Simulation summary

| crystal | symmetry | method | remark | energy of mixing from Ca3NBi and Mg3NBi in the Pm-3m structure [meV/atom] |
|---|---|---|---|---|
| Ca₂MgNBi | P4/mmm | PBEsol | doubtful: the cell and its end members may not have kept one structure | -5.275 |